Simulation summary

Compound	Case	Functional	Remark	C_Q (e²qQ/h) of ⁷¹Ga [MHz]
amorphous InGaZnO4	Ga atom (bonded to 4 O; 3.83 Å from the defect) at an O vacancy (charge +2; the missing O was bonded to 2 Ga and 1 Zn; nearest metals Ga at 2.3 Å, Zn at 2.6 Å, Ga at 3.0 Å, Ga at 3.4 Å and Zn at 3.4 Å)	LAK on r²SCAN geometries	such values missed their lab check; a learned potential made the glass	12.2